Calculated properties

r²SCAN+rVV10 run on P42/nmc-phase HfO2 whose cation sites are 6.25% Sc and whose anion sites are 3.12% H, stress-free, one quasi-random Hf30Sc2O62H2 cell finished: theoretical density = 10.155 g/cc
PBEsol on HSE06 geometries run on MgO [Fm-3m], F on O's site next to Ga on Mg's site, charge +1, spin 1/2, about C4v symmetry (remark: this charge is never the stable one) finished: total spin-up minus spin-down population of the F atoms = 0.08 electrons, total spin-up minus spin-down population of the Ga atoms = 0.36 electrons, total spin-up minus spin-down population of the Mg atoms = 0.12 electrons, total spin-up minus spin-down population of the O atoms = 0.44 electrons
r²SCAN-D4/SMD//B3LYP-D4 run on aqueous wet-etch step in which two HF together break the Si-N bond of the SiCN model Si(CH2SiH3)(OH)2-NHSiH3, 3 further explicit waters, etchant at 1 mol/L, its parts already together, associative path (remark: this method missed its lab check; the change with temperature is unreliable; ωB97M-V's Si-N barriers are far below those from measured etch rates) finished: log10 of the pseudo-first-order Eyring rate constant per bond in s⁻¹ at 80 °C and 1 mol/L preassociated etchant = 5.6
r2SCAN run on V_O near the SiO2/Si(110) interface, 3.4 Å into the amorphous SiO2 from interface 2, at a site bonded to 2 Si (remark: one site in one model; a metastable level in HSE06; the carrier is trapped on other atoms nearby; its rebonding leaves an atom further out short of a bond; the same calculation in HSE06 missed its lab check) finished: (+2/+1) charge transition level above the Si VBM = 0.19 eV
HSE06 run on HfZrO4 [Pc], vacancy of O next to a vacancy of Zr, on the O site with 2 Hf + 1 Zr neighbours at a mean 2.11 Å, net spin 0 μB at charge +2 and 1 μB at charge +1, in a metastable form at charge +2 (remark: a lower electronic state was found; one charge would lose its carrier to a band; one vibration describes it poorly; such values missed their lab check) finished: Huang–Rhys S of the final charge state +2 after a vertical transition at the geometry of charge state +1 = 48, accepting-mode phonon energy ħΩ for charge state +2, along the +2/+1 configuration coordinate = 18 meV, Huang–Rhys S of the final charge state +1 after a vertical transition at the geometry of charge state +2 = 50, accepting-mode phonon energy ħΩ for charge state +1, along the +2/+1 configuration coordinate = 32 meV, emission linewidth at 0 K for electron capture by the +2 charge state = 0.43 eV
r²SCAN on HSE06 geometries run on monoclinic HfO2 [P21/c, No. 14], Si_Hf-Si_Hf pair, charge +1, spin 1/2, about C1 symmetry, nucleus: O with 1 Si at 1.75 Å and 2 Hf at 2.27 to 2.59 Å, with the most spin finished: oxygen-17 quadrupole coupling constant (QCC) = 7.43 MHz, site spin magnetisation (Voronoi-cell integration) = 0.489 electrons
CCSD(T)//ωB97X-D3(BJ) run on gas-phase dissociative electron attachment e⁻ + Htriaz → CH3CHNNNHCH(CH3)2⁻ + CH3, parent molecule: 1,3-diisopropyltriazene (remark: not checked against measurements) finished: thermochemical threshold E_th(0 K) = 2.26 eV
HSEsol run on tetragonal rutile SnO2, F_O-Ga_Sn pair, in its lowest form at each charge (remark: not checked against measurements) finished: (0/1+) donor level above the valence band = 0.29 eV, dε(+1/0)/dP, referenced to the VBM = -7 meV/GPa, d(E_C − E_T)/dp, +1/0 level = 60 meV/GPa